Computed values

## InGaZnO4 (amorphous), Zn atom (neighbours O at 1.85, 1.93, 2.00 and 2.11 Å; nearest metal Ga at 2.74 Å; 2.32 Å from the defect) at interstitial H (charge +1; as a hydroxyl; nearest metals Zn at 2.3 Å, In at 2.5 Å, In at 2.6 Å, Ga at 2.8 Å and Zn at 3.0 Å)
LAK ΔSCF on r2SCAN geometries results
remark: not checked against measurements; a learned potential made the glass; without the cell's charged background, about 0.2 eV higher per unit of positive charge
EB(Zn 2p) − ⟨EB(Zn 2p, defect-free film)⟩: 0.13 eV

## non-crystalline In–Ga–Zn oxide with [In]:[Ga]:[Zn] = 1:2:1, Zn atom (neighbours O at 1.84, 1.88 and 1.90 Å; nearest metal Zn at 3.02 Å; 2.11 Å from the defect) at an O vacancy (charge +2; the missing O was bonded to 2 Ga and 1 Zn; nearest metals Zn at 2.1 Å, Ga at 2.7 Å, Ga at 2.9 Å, Ga at 3.3 Å and Ga at 3.3 Å)
LAK ΔSCF on r2SCAN geometries results
remark: not checked against measurements; a learned potential made the glass; includes a lasting rearrangement of the glass; without the cell's charged background, about 0.2 eV higher per unit of positive charge
EB(Zn 2p) − ⟨EB(Zn 2p, defect-free film)⟩: 0.37 eV

## non-crystalline In–Ga–Zn oxide with [In]:[Ga]:[Zn] = 1:3:2, Zn atom (neighbours O at 2.00, 2.00, 2.04, 2.13 and 2.31 Å; nearest metal Ga at 2.92 Å), melt-quench model no. 1, without defects
HSE06 ΔSCF on r2SCAN geometries results
remark: not checked against measurements; a learned potential made the glass
EB(Zn 2p) − ⟨EB(Zn 2p, defect-free film)⟩: 0.01 eV

## amorphous In-Ga-Zn oxide (In:Ga:Zn = 1:1:2), Zn atom (neighbours O at 1.90, 1.98, 2.02 and 2.06 Å; nearest metal Zn at 3.05 Å; 2.55 Å from the defect) at interstitial H (charge +1; as a hydroxyl; nearest metals Zn at 2.5 Å, Zn at 2.6 Å, In at 2.8 Å, Zn at 2.8 Å and Zn at 2.9 Å)
HSE06 ΔSCF on r2SCAN geometries results
remark: not checked against measurements; a learned potential made the glass; without the cell's charged background, about 0.2 eV higher per unit of positive charge
EB(Zn 2p) − ⟨EB(Zn 2p, defect-free film)⟩: -0.16 eV